* the bcc Mo(110) / 7 atomic planes of N-terminated rock-salt TaN(111) / bcc Mo(110) junction, listed from the bottom up, matched at 6:5:6 surface cells, strained by up to 0.9%, each crystal's close-packed rows turned from the last one's by 19° then 19°: DFT (PBEsol) (remark: the same calculation in r2SCAN missed its lab check; an idealized interface) work of adhesion Wad of the interface between TaN and the top Mo layer 3.15 J/m2
* aqueous [Ga(CH5N)(H2O)5]³⁺, octahedral, singlet, ligand bound by 1 amine N; ligand, in any protonation state: methylamine: B3LYP-D4/C-PCM with 12 explicit outer waters Ga–N(ligand amine) distance (mean) 2.052 Å, mean Ga–O(water) bond distance 2.010 Å, number of hydrogen bonds donated to outer-sphere water molecules 11, number of hydrogen bonds donated to the solute by outer-shell water molecules 1
* amorphous InGaZnO4 cooled from the melt at 270 K/ps, Zn atom (bonded to 4 O; to 5 O without the defect; 3.60 Å from the defect) at an O vacancy (charge +2; the missing O was bonded to 1 Ga and 2 Zn; nearest metals Zn at 2.2 Å, Zn at 2.4 Å, Ga at 2.5 Å, Ga at 2.7 Å and Ga at 2.7 Å): HSE06 on r2SCAN geometries (remark: such values missed their lab check; a learned potential made the glass; includes a lasting rearrangement of the glass) C_Q(⁶⁷Zn) -15.8 MHz
* RhCl(CO) adsorbed on Rh(111) precovered with 6.0 CO per nm², 1.01 nm² cell: RPBE//rev-vdW-DF2 (remark: the same calculation in rev-vdW-DF2 missed its lab check on clean surfaces) E_f [Rh(s)/CH4(g)/H2O(g)/HCl(g)/H2(g) references] 1.75 eV, shift in adsorption energy vs. the clean surface (positive if weaker) 0.62 eV